compound  symmetry  system  theory  result
YScIrNi  F-43m  neutral Ni-on-Ir antisite, 32-atom cell  GGA-PBEsol  N(E) within ~0.4 eV of EF 0.590 states/eV per atom
Ga4NPAs2  Amm2  Si substituting for As, 1 in 8  GGA-PBEsol  N(E) within ~0.4 eV of EF 0.187 states/eV per atom
Ti3Ni4  R-3  Pt substitutional on Ti, 1 in 12  GGA-PBEsol  N(E) within ~0.4 eV of EF 0.825 states/eV per atom
TiV8Mo3  P3m1  Ta substitutional on vanadium (site 1 of 4), 1 in 24  HISS  N(E) within ~0.4 eV of EF 0.401 states/eV per atom
La3Pt4  R-3  Co substitutional on Pt (site 2 of 3), 1 in 16  r²SCAN  N(E) within ~0.4 eV of EF 0.473 states/eV per atom
Sr2MgRh4As3  C222  Ga substitutional on As (4-fold site), 1 in 9  GGA-PBEsol  N(E) within ~0.4 eV of EF 0.549 states/eV per atom
ZrMoSi4C6  Pmm2  Sc substituting for Zr, 1 in 4  OFR2  N(E) within ~0.4 eV of EF 0.205 states/eV per atom
Mg2OsRuO8  P2  -  vdW-DF2  N(E) within ~0.4 eV of EF 0.476 states/eV per atom; spin polarization near EF -0.36 %; maximum local spin moment 1.311 Bohr magnetons
TiNi2ZnAl4  I4/mmm  -  DFT-LDA  N(E) within ~0.4 eV of EF 0.429 states/eV per atom
Y4Pd3Cu  Pmm2  -  r2SCAN+SOC  N(E) within ~0.4 eV of EF 0.645 states/eV per atom
MoPt6Ni5  Cmmm  neutral Pt-on-Ni antisite (site 3 of 3), 36-atom cell  HSE  N(E) within ~0.4 eV of EF 0.406 states/eV per atom; spin polarization near EF -13.39 %; total magnetization of the cell 16.62 Bohr magnetons; maximum local spin moment 1.401 Bohr magnetons
famatinite-type Cu3SbSe4  -  Ca substitutional on Sb, 1 in 4  r²SCAN  N(E) within ~0.4 eV of EF 0.510 states/eV per atom
YMnRuC2  I-4m2  neutral missing Ru atom, 25-atom cell  HSE  N(E) within ~0.4 eV of EF 0.354 states/eV per atom; spin polarization near EF -23.77 %; maximum local spin moment 2.453 Bohr magnetons
Mn7FeB8  Cm  -  GGA-PBEsol  N(E) within ~0.4 eV of EF 0.569 states/eV per atom; spin polarization near EF 8.21 %; maximum local spin moment 1.876 Bohr magnetons; energy relative to the composition-weighted average of MnB and FeB in their Pnma forms -3.037 meV per atom
Ca2Pd3AuSi4  P-4m2  Cu substitutional on Au, 1 in 4  r2SCAN+SOC  N(E) within ~0.4 eV of EF 0.444 states/eV per atom
Sc2AlN  P63/mmc  Zn substituting for Al, 1 in 8  DFT-LDA  N(E) within ~0.4 eV of EF 0.616 states/eV per atom
ZrGaAl2  P4/mmm  -  TM  N(E) within ~0.4 eV of EF 0.446 states/eV per atom
TiTaGe  I4/mmm  Nb substitutional on Ta, 1 in 10  DFT-LDA  N(E) within ~0.4 eV of EF 0.636 states/eV per atom
Ta4MoSe10  Cm  neutral missing Ta atom (site 1 of 4), 45-atom cell  HSE06+D3(BJ)  N(E) within ~0.4 eV of EF 0.433 states/eV per atom
SrAu2ZnGa  I-4m2  In substitutional on Ga, 1 in 5  WC  N(E) within ~0.4 eV of EF 0.464 states/eV per atom
Pt3Ni3Ge4  Amm2  neutral missing Ni atom (9-fold site), 30-atom cell  GGA-PBEsol  N(E) within ~0.4 eV of EF 0.407 states/eV per atom
Zr4NbC5  I4/mmm  W substituting for Zr (site 2 of 2), 5% W  GGA-PBEsol  N(E) within ~0.4 eV of EF 0.248 states/eV per atom
TaVPt6  P4/mmm  -  N12  N(E) within ~0.4 eV of EF 0.796 states/eV per atom; spin polarization near EF 64.26 %; maximum local spin moment 1.784 Bohr magnetons
K2OsBr6  Fm-3m  -  GGA-PBEsol  N(E) within ~0.4 eV of EF 0.454 states/eV per atom; spin polarization near EF -62.36 %; maximum local spin moment 1.395 Bohr magnetons
MnFeNi2  P4/mmm  neutral interstitial H, 32-atom cell  r²SCAN  N(E) within ~0.4 eV of EF 0.674 states/eV per atom; total magnetization of the cell 0.001 Bohr magnetons; maximum local spin moment 3.630 Bohr magnetons
TaNbAgS4  -  neutral Ta vacancy in a sheet, 28-atom cell  optB88-vdW  N(E) within ~0.4 eV of EF 0.428 states/eV per atom
Y2O  Fddd  -  DFT-LDA  N(E) within ~0.4 eV of EF 0.708 states/eV per atom
ScZr2Fe  Pnma  W substitutional on Sc, 12.5% W  SCAN+rVV10  N(E) within ~0.4 eV of EF 1.049 states/eV per atom
Mg14GaSn  P4/mmm  neutral missing Mg atom (site 5 of 5), 32-atom cell  GGA-PBEsol  N(E) within ~0.4 eV of EF 0.415 states/eV per atom
ScRhAu2  P4/mmm  Mg substituting for Sc, 1 in 8  HSE  N(E) within ~0.4 eV of EF 0.109 states/eV per atom
Ta3Nb2TiC6  P1  -  BEEF-vdW  N(E) within ~0.4 eV of EF 0.337 states/eV per atom
WTiMo2Se8  Imm2  neutral Se vacancy (site 4 of 4), 24-atom cell  r2SCAN+rVV10  N(E) within ~0.4 eV of EF 0.198 states/eV per atom